DFT results

Q: What does HISS give for a (11-20) slab of Ag2CaSrAs2 [P-3m1] (8.9 Å thick film)?
A: The electron affinity χ is 3.10 eV.

Q: What does HSE06 give for the V(Sb)^{0} defect in Sn3Sb2As [I4/mmm] (30 atoms per supercell, pure elements as reference) (remark: doubtful: it includes the strain energy of another functional's geometry)?
A: The ΔEf is 0.84 eV.

Q: What does HSE06 give for HgZn7Se2Te4S2 [P1]?
A: The theoretical band gap is 1.56 eV.

Task: estimate the r²SCAN result for a (11-20) slab of BiCuS2 [R-3m] (6.3 Å thick film).
Answer: valence band maximum below the vacuum level 5.05 eV

Q: What does LDA give for Al2Ga6As7Sb [Pmm2]?
A: The theoretical largest eigenvalue gap in the neighborhood of the Fermi level is 0.421 eV and the theoretical energy separation between the highest filled and lowest empty states is 0.421 eV.

Q: What does r2SCAN+SOC give for a neutral La-on-Al antisite in LaCuAlSi2 [I-4m2] (25-atom cell)?
A: The density of states within about 0.4 eV of the Fermi energy is 0.369 states/eV per atom.

Q: What does HISS give for MgK2Cl2I2 [I4/mmm]?
A: The theoretical largest eigenvalue gap in the neighborhood of the Fermi level is 5.274 eV and the theoretical energy separation between the highest filled and lowest empty states is 5.274 eV.

Q: What does RPA@r2SCAN give for SnZr3O8 [I-42m] (remark: doubtful: the cell and its end members may not have kept one structure)?
A: The ΔH_mix relative to ZrO2 (P42/nmc) and SnO2 (P42/nmc) is -10.22 meV per atom.

Task: estimate the rev-vdW-DF2 result for rock-salt BaO [Fm-3m].
Answer: volume 21.1 Å3/atom

Task: estimate the PBEsol result for a neutral In vacancy (site 1 of 2) in ZnIn2VO6 [P1] (30-atom cell).
Answer: net spin magnetic moment per cell 0.000 Bohr magnetons and largest atomic spin magnetic moment 0.000 Bohr magnetons

Task: estimate the r²SCAN result for In5N2As2Sb [Cm].
Answer: density of states within about 0.4 eV of the Fermi energy 0.115 states/eV per atom

Task: estimate the LDA result for the (100) surface of CoPS [P21/c] (10.7 Å film).
Answer: theoretical minimum direct band gap 0.471 eV

Task: estimate the optB88-vdW result for the Se(S) defect in 1T-NbS2 [P-3m1] (1 in every 18 substituted) (remark: doubtful: it includes the strain energy of another functional's geometry).
Answer: energy of substitution 0.62 eV

Q: What does PBEsol give for a (110)-oriented film of ZrPbF6 (thickness ≈ 9 Å, Cl substituted for the outermost F)?
A: The average nearest-neighbour interatomic distance is 2.175 angstrom, the separation of the outermost nuclei along the surface normal is 9.737 angstrom and the dNN between a substituted site and the rest of the film is 2.531 angstrom.

Task: estimate the r2SCAN-L result for PtBa2Si [R3m].
Answer: density of states within about 0.2 eV of the Fermi energy 0.735 states/eV per atom and avg. Fermi velocity vF 2.746 10⁵ m/s

Task: estimate the r²SCAN result for the (010) surface of Sr2ZnNAs [P21/m] (4.0 Å film).
Answer: electron affinity χ 1.94 eV

Task: estimate the r2SCAN+D3(BJ)-ATM result for Zn3Cd3Mg2S8 [Pm].
Answer: theoretical largest eigenvalue gap in the neighborhood of the Fermi level 2.268 eV and theoretical energy separation between the highest filled and lowest empty states 2.268 eV

Task: estimate the LDA+U+SOC result for the (110) surface of Mg2Cr2O7 [C2/m] (4.9 Å film).
Answer: largest atomic spin magnetic moment 1.010 Bohr magnetons and magnitude of the largest atomic orbital magnetic moment 0.032 Bohr magnetons

Q: What does r2SCAN+SOC give for the V(Si)^{0} defect in Sr5Si2As [I4/mcm] (32 atoms per supercell, pure elements as reference) (remark: doubtful: it includes the strain energy of another functional's geometry)?
A: The ΔEf is 2.29 eV.

Q: What does HSE06 give for a (010) slab of SnSr5Se6 [C2/m] (13.1 Å thick film)?
A: The theoretical band gap is 2.29 eV.

Q: What does PBEsol give for a (100)-oriented film of Al2NbTa2 (ca. 14 Å thick, in the ordered crystal's own setting)?
A: The work function Φ is 4.41 eV.

Q: What does HISS give for a (11-20) slab of TaKO3 [R-3] (10.9 Å thick film) (remark: doubtful: it includes the strain energy of another functional's geometry)?
A: The surface energy per unit area is 0.60 J m⁻².

Q: What does WC give for a (010) slab of WCr2MnO8 [Cmmm] (9.6 Å thick film) (remark: not the ground state; doubtful: it includes the strain energy of another functional's geometry)?
A: The surface energy per unit area is 0.64 J m⁻².

Q: What does HSE06 give for RuLa [P6_3/mmc]?
A: The theoretical band gap is 0.00 eV.

Q: What does rMS-RPBEl give for a (010) slab of AuCoHf2 [P2_1/m] (4.2 Å thick film)?
A: The work function Φ is 4.00 eV.

Q: What does PBEsol give for a (100) slab of CrPrO4 [I4_1/amd] (3.6 Å thick film)?
A: The average nearest-neighbour interatomic distance is 1.794 angstrom, the separation of the film's two opposite outermost atomic planes is 2.499 angstrom and the minimum interatomic distance is 1.682 angstrom.

Task: estimate the MACE-MPA-0 (machine-learned potential) result for Nb2CdO6 [C2/m].
Answer: formation enthalpy -2.44 eV per atom

Task: estimate the PBEsol result for the Ni(Zn) defect (6-fold site) in SnZn8Au6 [R-3] (1 in every 16 substituted).
Answer: energy of substitution 0.94 eV

Q: What does mTASK give for the Te(S) defect in SnZnAg2S4 [I-42m] (1 in every 16 substituted)?
A: The theoretical largest eigenvalue gap in the neighborhood of the Fermi level is 1.046 eV and the theoretical energy separation between the highest filled and lowest empty states is 1.046 eV.

Q: What does PBEsol give for a (101) slab of ZnAg2Ca3 [P4/mmm] (10.3 Å thick film)?
A: The work function Φ is 3.19 eV.

Task: estimate the PBEsol result for a (100) slab of AlCuCr [P4/nmm] (8.8 Å thick film).
Answer: work function Φ 4.18 eV

Q: What does r²SCAN give for the Ca(Mg) defect in SnMnMg [P4/nmm] (1 in every 8 substituted)?
A: The energy of substitution is -0.64 eV.